First-principles data

rock-salt LaS (Fm3̄m) by PET-OMat-S (machine-learned potential) (remark: without LO-TO splitting) => maximum zone-center phonon frequency (no LO-TO splitting) 251 cm⁻¹
InIr₃ (Pm3̄m) by rev-vdW-DF2 (remark: without LO-TO splitting) => maximum zone-center phonon frequency (no LO-TO splitting) 202 cm⁻¹
1T-TaSe₂ by PBE+D3(BJ) (remark: without LO-TO splitting) => maximum zone-center phonon frequency (no LO-TO splitting) 268 cm⁻¹
ordered Hf₀.₅Zr₀.₅C (P4/mmm), -2.4% uniaxial strain along [001] by PET-MAD-S 1.6 (machine-learned potential) (remark: without LO-TO splitting) => maximum zone-center phonon frequency (no LO-TO splitting) 582 cm⁻¹